Calculated properties

[DFT (r2SCAN)] TaVCoB5 (Amm2): mass per unit volume = 8.60 g/cc, decomposition energy ΔE_d (compound minus competing phases) = 39 meV per atom, crystal binding energy relative to isolated atoms = 6.66 eV atom⁻¹, density of states at the Fermi level = 0.31 per eV per atom
[PBEsol+DMFT at 600 K] Na2CuO2 (Immm), double counting: following, kelvin: 600: magnetic-ion contribution to the states at the poorer edge of the DMFT gap (0 if there is no gap or a wide band sets it) = 42 %